Computed values

Within PBEsol on r2SCAN+rVV10 geometries, a free-standing (111) film of 8 cation layers cut from polar orthorhombic (Pca21) HfO2 (polar axis c, with 4 × (O replaced by 2 F) on each face per 45 Å² cell) (remark: not checked against measurements) is found to have an energy of the parent bulk crystal relative to the bulk monoclinic (P21/c) phase of 60.0 meV per cation and a vacuum level difference between the polar faces (positive minus negative) of -2.13 eV.